Within r2SCAN, Ga2InPd2Sc in P-3m1 is found to have a mean Bader basin volume V_Bader of Sc of 10.9 Å^3, a mean Bader basin volume V_Bader of Pd of 20.8 Å^3, a mean Bader basin volume V_Bader of In of 18.9 Å^3 and a mean Bader basin volume V_Bader of Ga of 16.0 Å^3. CrWY2C3 in Cm was studied in r2SCAN, where its mean Bader basin volume V_Bader of Y equals 14.6 Å^3, its mean Bader basin volume V_Bader of W equals 17.3 Å^3, its mean Bader basin volume V_Bader of Cr equals 10.9 Å^3 and its mean Bader basin volume V_Bader of C equals 14.2 Å^3. HfSr2Cl8 in C2/m was studied in r2SCAN+rVV10, where its mean Bader basin volume V_Bader of Sr equals 19.0 Å^3, its mean Bader basin volume V_Bader of Hf equals 11.3 Å^3 and its mean Bader basin volume V_Bader of Cl equals 32.2 Å^3. Within r2SCAN, GaAg2Mg in P4/mmm is found to have a mean Bader basin volume V_Bader of Mg of 6.0 Å^3, a mean Bader basin volume V_Bader of Ag of 23.2 Å^3 and a mean Bader basin volume V_Bader of Ga of 17.3 Å^3. CaRe3(OH)3S4·3H2O in P-3 was studied in r2SCAN+rVV10, where its mean Bader basin volume V_Bader of Ca equals 12.2 Å^3, its mean Bader basin volume V_Bader of Re equals 12.8 Å^3, its mean Bader basin volume V_Bader of O equals 17.0 Å^3, its mean Bader basin volume V_Bader of H equals 2.0 Å^3 and its mean Bader basin volume V_Bader of S equals 26.0 Å^3. IrRu2Fe in Pnma was studied in r2SCAN, where its mean Bader basin volume V_Bader of Fe equals 10.0 Å^3, its mean Bader basin volume V_Bader of Ru equals 13.8 Å^3 and its mean Bader basin volume V_Bader of Ir equals 15.5 Å^3. Within r2SCAN, La5AuSn2 in Pbam is found to have a mean Bader basin volume V_Bader of La of 27.5 Å^3, a mean Bader basin volume V_Bader of Au of 39.7 Å^3 and a mean Bader basin volume V_Bader of Sn of 44.2 Å^3. PaTl4Se4 in C2/m was studied in r2SCAN+rVV10, where its mean Bader basin volume V_Bader of Tl equals 31.4 Å^3, its mean Bader basin volume V_Bader of Pa equals 21.7 Å^3 and its mean Bader basin volume V_Bader of Se equals 32.0 Å^3. Within r2SCAN, Pb4GaRb3 in Pmmn is found to have a mean Bader basin volume V_Bader of Rb of 33.6 Å^3, a mean Bader basin volume V_Bader of Ga of 29.7 Å^3 and a mean Bader basin volume V_Bader of Pb of 49.3 Å^3. PaSc3Rb3S8 in R-3m was studied in r2SCAN+rVV10, where its mean Bader basin volume V_Bader of Rb equals 27.3 Å^3, its mean Bader basin volume V_Bader of Sc equals 10.3 Å^3, its mean Bader basin volume V_Bader of Pa equals 19.7 Å^3 and its mean Bader basin volume V_Bader of S equals 31.5 Å^3. Co5Fe3 in I4mm was studied in r2SCAN, where its mean Bader basin volume V_Bader of Fe equals 11.0 Å^3 and its mean Bader basin volume V_Bader of Co equals 11.4 Å^3. Within r2SCAN, Zn5Au3Ag in P6_3/mcm is found to have a mean Bader basin volume V_Bader of Ag of 16.2 Å^3, a mean Bader basin volume V_Bader of Au of 21.3 Å^3 and a mean Bader basin volume V_Bader of Zn of 12.2 Å^3. Within r2SCAN+rVV10, Ba2Pt3AuBi4 in P-4m2 is found to have a mean Bader basin volume V_Bader of Ba of 26.9 Å^3, a mean Bader basin volume V_Bader of Pt of 27.2 Å^3, a mean Bader basin volume V_Bader of Au of 25.6 Å^3 and a mean Bader basin volume V_Bader of Bi of 26.1 Å^3. Cs2KScSb2 in Ibam was studied in r2SCAN+rVV10, where its mean Bader basin volume V_Bader of Cs equals 44.7 Å^3, its mean Bader basin volume V_Bader of K equals 22.9 Å^3, its mean Bader basin volume V_Bader of Sc equals 14.4 Å^3 and its mean Bader basin volume V_Bader of Sb equals 61.9 Å^3. Within r2SCAN, InNi2Nd in Pmma is found to have a mean Bader basin volume V_Bader of Nd of 20.4 Å^3, a mean Bader basin volume V_Bader of Ni of 14.3 Å^3 and a mean Bader basin volume V_Bader of In of 25.5 Å^3. C4H9N in P21/c was studied in r2SCAN+rVV10, where its mean Bader basin volume V_Bader of C equals 8.4 Å^3, its mean Bader basin volume V_Bader of H equals 6.3 Å^3 and its mean Bader basin volume V_Bader of N equals 13.6 Å^3. RuCu2Sr3O9 in P-3m1 was studied in r2SCAN+U, where its mean Bader basin volume V_Bader of Sr equals 15.4 Å^3, its mean Bader basin volume V_Bader of Cu equals 7.3 Å^3, its mean Bader basin volume V_Bader of Ru equals 9.0 Å^3 and its mean Bader basin volume V_Bader of O equals 11.8 Å^3. Pt2LuB in P6_222 was studied in r2SCAN, where its mean Bader basin volume V_Bader of Lu equals 13.5 Å^3, its mean Bader basin volume V_Bader of Pt equals 21.4 Å^3 and its mean Bader basin volume V_Bader of B equals 6.7 Å^3. MnZnCu2Te4 in I-42m was studied in r2SCAN+rVV10, where its mean Bader basin volume V_Bader of Cu equals 16.5 Å^3, its mean Bader basin volume V_Bader of Zn equals 16.8 Å^3, its mean Bader basin volume V_Bader of Mn equals 16.2 Å^3 and its mean Bader basin volume V_Bader of Te equals 37.0 Å^3. PtNiLa in P-6m2 was studied in r2SCAN, where its mean Bader basin volume V_Bader of La equals 21.1 Å^3, its mean Bader basin volume V_Bader of Ni equals 16.6 Å^3 and its mean Bader basin volume V_Bader of Pt equals 25.7 Å^3. Within r2SCAN, RuWB4 in P-6m2 is found to have a mean Bader basin volume V_Bader of W of 12.6 Å^3, a mean Bader basin volume V_Bader of Ru of 13.2 Å^3 and a mean Bader basin volume V_Bader of B of 7.3 Å^3. Within r2SCAN+rVV10, BiLa3Te3 in R-3 is found to have a mean Bader basin volume V_Bader of La of 24.4 Å^3, a mean Bader basin volume V_Bader of Bi of 45.0 Å^3 and a mean Bader basin volume V_Bader of Te of 45.9 Å^3. Within r2SCAN+rVV10, C24H18N6 in P-1 is found to have a mean Bader basin volume V_Bader of C of 9.4 Å^3, a mean Bader basin volume V_Bader of H of 6.4 Å^3 and a mean Bader basin volume V_Bader of N of 17.4 Å^3. Within r2SCAN+U, CuAgBa4O6 in Cmcm is found to have a mean Bader basin volume V_Bader of Ag of 19.6 Å^3, a mean Bader basin volume V_Bader of Ba of 23.7 Å^3, a mean Bader basin volume V_Bader of Cu of 11.3 Å^3 and a mean Bader basin volume V_Bader of O of 14.4 Å^3. Within r2SCAN+rVV10, Hg2O(NO3) in P21/c is found to have a mean Bader basin volume V_Bader of Hg of 22.2 Å^3, a mean Bader basin volume V_Bader of N of 5.3 Å^3 and a mean Bader basin volume V_Bader of O of 13.2 Å^3. Ni2Cu3Zn3 in P-62m was studied in r2SCAN, where its mean Bader basin volume V_Bader of Ni equals 12.0 Å^3, its mean Bader basin volume V_Bader of Cu equals 12.8 Å^3 and its mean Bader basin volume V_Bader of Zn equals 11.5 Å^3. Ba2YIrO6 in Fm-3m was studied in r2SCAN, where its mean Bader basin volume V_Bader of Ba equals 22.5 Å^3, its mean Bader basin volume V_Bader of Y equals 11.7 Å^3, its mean Bader basin volume V_Bader of Ir equals 11.0 Å^3 and its mean Bader basin volume V_Bader of O equals 13.0 Å^3. SrBa3Si2O8 in P-3m1 was studied in r2SCAN, where its mean Bader basin volume V_Bader of Ba equals 24.4 Å^3, its mean Bader basin volume V_Bader of Sr equals 15.1 Å^3, its mean Bader basin volume V_Bader of Si equals 2.8 Å^3 and its mean Bader basin volume V_Bader of O equals 16.3 Å^3. Within r2SCAN, ordered Mg0.5Zn0.5Al3 in Amm2 is found to have a mean Bader basin volume V_Bader of Mg of 5.8 Å^3, a mean Bader basin volume V_Bader of Zn of 19.2 Å^3 and a mean Bader basin volume V_Bader of Al of 17.8 Å^3. Within r2SCAN, PtRhCo in C2/m is found to have a mean Bader basin volume V_Bader of Co of 9.9 Å^3, a mean Bader basin volume V_Bader of Rh of 14.3 Å^3 and a mean Bader basin volume V_Bader of Pt of 16.5 Å^3. Within r2SCAN, PdMoZr2 in P4/mmm is found to have a mean Bader basin volume V_Bader of Zr of 14.8 Å^3, a mean Bader basin volume V_Bader of Mo of 21.9 Å^3 and a mean Bader basin volume V_Bader of Pd of 22.7 Å^3. Within r2SCAN+U, PuBaLiO5 in C2/c is found to have a mean Bader basin volume V_Bader of Li of 3.5 Å^3, a mean Bader basin volume V_Bader of Ba of 25.6 Å^3, a mean Bader basin volume V_Bader of Pu of 13.0 Å^3 and a mean Bader basin volume V_Bader of O of 17.0 Å^3.